Simulation summary

B8P6SbAs [Amm2] by PET-OMat-S (machine-learned potential) => bulk modulus 138 GPa
ordered TaW4.5Mo0.5 [P-3m1] by DFT-PBEsol => bulk modulus 303 GPa
Bi2Ti2O7 [C2/m] by DFT-HSE06 => volume 15.2 Å³ per atom
DySe [Fm-3m], (001) surface, 11.5 Å film by DFT-PBEsol => mean distance to the nearest neighbour 2.818 Å, distance between the film's outermost nuclei 8.883 Å, shortest distance between two atoms 2.762 Å
Bi2InTi5 [C2/c] by rMS-RPBEl => density of states within about 0.4 eV of the Fermi level 0.946 states/eV per atom
Sn2ZrSe6 [P-3m1], Sb_Se defect (site 3 of 3), 1 in every 24 substituted by rVV10 (remark: doubtful) => net spin moment of the cell 0.329 μB, largest spin moment on one atom 0.084 μB
SnGe2Si3N8 [R-3m], As_N defect (next to 1 Ge and 3 Si), 1 in every 16 substituted by DFT-r2SCAN => calculated widest gap near the Fermi level 0.324 eV, calculated gap between filled and empty levels 0.324 eV
Au6Sn2BiSb3 [Amm2] by r²SCAN+SOC => density of states within about 0.4 eV of the Fermi level 0.390 states/eV per atom
GaIn4As3Sb2 [Cm] by PET-OMAD-S+D3(BJ) (machine-learned potential) => volume 28.4 Å³ per atom
MoBi6O12 [R-3], P_O defect (next to 2 Bi), 1 in every 24 substituted by DFT-r2SCAN (remark: doubtful: the cells may differ in a second way, such as a distortion that only some of them made, so their differences needn't come from the stated change) => substitution energy 5.10 eV
RhNb, (101) thin film, ~11 Å thick by DFT-PBEsol => work function 4.35 eV
SrRuPF [P4/nmm] by DFT-HSE06 => density of states within about 0.2 eV of the Fermi level 0.180 states/eV per atom